First-principles data

Within the RPA on formation and cohesion (on r²SCAN's orbitals), YAlTe3 in Ama2 is found to have a formation energy by the RPA of -1.11 eV per atom and a cohesive energy by the RPA of 3.94 eV per atom.
Within the RPA on formation and cohesion (on r²SCAN's orbitals), Zr3Co2Zn in P4/mmm (remark: from hcp Zr and ferromagnetic hcp Co) is found to have a formation energy by the RPA of -0.22 eV per atom.
Within the RPA on formation and cohesion (on r²SCAN's orbitals), Ag2GeTeO6 in R3 is found to have a formation energy by the RPA of -1.06 eV per atom and a cohesive energy by the RPA of 3.69 eV per atom.
Ru3PdGa4 in P4/mmm, no. 123 was studied in the RPA on formation and cohesion (on r²SCAN's orbitals), where its formation energy by the RPA equals -0.43 eV per atom and its cohesive energy by the RPA equals 4.71 eV per atom.
Within the RPA on formation and cohesion (on r²SCAN's orbitals), dolomite-type BaTi(BO3)2 in R-3 (remark: from hcp Ti) is found to have a formation energy by the RPA of -3.02 eV per atom.
SrPd2As2 in I4/mmm, no. 139 was studied in the RPA on formation and cohesion (on r²SCAN's orbitals) (remark: from grey As), where its formation energy by the RPA equals -0.81 eV per atom.
Within the RPA on formation and cohesion (on r²SCAN's orbitals), Cu2InAlSe4 in I-4 (remark: from fcc In) is found to have a formation energy by the RPA of -0.713 eV per atom.
Within the RPA on formation and cohesion (on r²SCAN's orbitals), Co2VAl in Fm-3m, no. 225 (remark: from ferromagnetic hcp Co) is found to have a formation energy by the RPA of -0.363 eV per atom.
Within the RPA on formation and cohesion (on r²SCAN's orbitals), Ca5Al2 in R-3m, no. 166 is found to have a formation energy by the RPA of -0.15 eV per atom and a cohesive energy by the RPA of 2.18 eV per atom.
Within the RPA on formation and cohesion (on r²SCAN's orbitals), Ti3NbC4 in Cmmm (remark: from hcp Ti) is found to have a formation energy by the RPA of -0.88 eV per atom.
gamma′-TaCo3 was studied in the RPA on formation and cohesion (on r²SCAN's orbitals), where its formation energy by the RPA equals -0.16 eV per atom and its cohesive energy by the RPA equals 5.35 eV per atom.
SbAsSe3 in P21/c was studied in the RPA on formation and cohesion (on r²SCAN's orbitals), where its formation energy by the RPA equals -0.19 eV per atom and its cohesive energy by the RPA equals 2.73 eV per atom.